DFT results

| Crystal | Space group | System | Method | Remark | Substitution energy [eV] |
|---|---|---|---|---|---|
| Sc2Zr3C4 | C2/m, no. 12 | Nb(Zr) defect (6-fold site), on 1 of 9 sublattice sites | LDA | doubtful: it includes the strain energy of another functional's geometry | 0.0 |
| ordered InSe0.125S0.875 | Pm, no. 6 | P(S) defect (site 1 of 7), on 1 of 14 sublattice sites | HSE06 | doubtful: it includes the strain energy of another functional's geometry | 2.4 |
| Hf8CN4 | R-3m | W substituting for Hf (3-fold site), 1 in 32 | SevenNet-l3i5 (machine-learned potential) | - | 2.4 |
| Y2Ir2O7 | Fd-3m | Sb substituting for Ir, 1 in 8 | optB88-vdW | doubtful: it includes the strain energy of another functional's geometry | -2.1 |
| Sr2NiZn2P3 | P6_3/mmc, no. 194 | Ba(Sr) defect, on 1 of 12 sublattice sites | PBEsol | - | 0.3 |
| YRh2Ga2 | Cmme | Al substituting for Ga (4-fold site), 1 in 12 | PET-OMAD-S (machine-learned potential) | - | -0.2 |
| delafossite LaCuO2 | - | P(Cu) defect, on 1 of 8 sublattice sites | LDA | doubtful: it includes the strain energy of another functional's geometry | -0.8 |
| KEuSiS4 | P2_1/m, no. 11 | Sb(Si) defect, on 1 of 4 sublattice sites | HSE06 | doubtful: it includes the strain energy of another functional's geometry | 1.3 |
| La2Fe2GeSi | P4mm, no. 99 | Al(Si) defect, on 1 of 4 sublattice sites | r2SCAN | - | 1.3 |
| Nb6MoCr | I4/mmm, no. 139 | Sb(Cr) defect, on 1 of 4 sublattice sites | PET-OMat-S (machine-learned potential) | - | -0.3 |
| Ta5B2P | Fmmm, no. 69 | Co(Ta) defect (4-fold site), on 1 of 20 sublattice sites | PET-OMat-S (machine-learned potential) | - | 0.3 |
| pyrochlore Lu2Ge2O7 | Fd-3m | Sb substituting for Ge, 1 in 8 | PET-OMat-S (machine-learned potential) | - | 1.4 |
| Rb2NiAs2 | C2/c, no. 15 | Co(Ni) defect, on 1 of 6 sublattice sites | r2SCAN | - | 0.6 |
| Mn2CoAl | F-43m, no. 216 | Zr(Mn) defect (next to 4 Co and 4 Mn), on 1 of 16 sublattice sites | PBEsol | doubtful | 0.5 |
| Cd7S2Se3Te2 | Cm, no. 8 | As(Te) defect (site 2 of 2), on 1 of 6 sublattice sites | PET-OMat-S+D3(BJ) (machine-learned potential) | - | 1.2 |
| PtRh2S4 | I4_1/amd, no. 141 | Bi(S) defect, on 1 of 16 sublattice sites | BEEF-vdW | doubtful: it includes the strain energy of another functional's geometry | 1.1 |
| Mo4SSe2Te5 | Cm | As substituting for Se (site 2 of 2), 1 in 4 | LDA | doubtful: it includes the strain energy of another functional's geometry | 1.2 |
| Cd2Zn2SSe3 | Amm2, no. 38 | P(Se) defect (site 2 of 2), on 1 of 12 sublattice sites | r2SCAN | - | 2.2 |
| CsMg2Cd2As3 | Pmmm | Hg substituting for Cd, 1 in 8 | r2SCAN+D4 | - | 0.5 |
| perovskite LiNiH3 | - | F(H) defect, on 1 of 24 sublattice sites | PBEsol | - | -2.0 |
| TaWMoN3 | P3, no. 143 | Sb(Mo) defect, on 1 of 6 sublattice sites | PBEsol | - | 3.6 |
| trigonal GeSb4Te7 | - | Mg(Sb) defect (site 1 of 2), on 1 of 16 sublattice sites | mBEEF | doubtful: it includes the strain energy of another functional's geometry | -1.3 |
| In4Al2P3As3 | P3m1, no. 156 | Pb(Al) defect (site 1 of 2), on 1 of 8 sublattice sites | PBEsol | - | 1.6 |
| AuSnSb | P2_13, no. 198 | S(Sb) defect, on 1 of 8 sublattice sites | PBEsol | - | -0.1 |
| YPt2Si | Pnma, no. 62 | Al(Si) defect, on 1 of 8 sublattice sites | PBEsol | - | 0.1 |
| MgTiCu4In2 | P4/mmm, no. 123 | Sc(Ti) defect, on 1 of 4 sublattice sites | r2SCAN+SOC | - | -0.7 |
| Heusler Co2MnGa | Fm-3m, no. 225 | Bi(Co) defect, on 1 of 16 sublattice sites | SOGGA | doubtful: it includes the strain energy of another functional's geometry | 4.1 |
| Ga5As3Se3 | Pmm2, no. 25 | Ge(As) defect (site 1 of 2), on 1 of 12 sublattice sites | PBEsol | - | 1.0 |
| Ti4NiCu | P4/mmm, no. 123 | Zn(Ni) defect, on 1 of 4 sublattice sites | HSE06 | doubtful: it includes the strain energy of another functional's geometry | 0.4 |
| Heusler NbRu2Al | - | Cd(Al) defect, on 1 of 8 sublattice sites | mBEEF | - | 3.0 |
| PtIn2 | Fm-3m | Cr substituting for Pt, 1 in 8 | LDA | doubtful: it includes the strain energy of another functional's geometry | 3.5 |
| Ga3AlAs3Sb | R3m, no. 160 | Se(As) defect (site 2 of 3), on 1 of 12 sublattice sites | LDA | doubtful | 0.1 |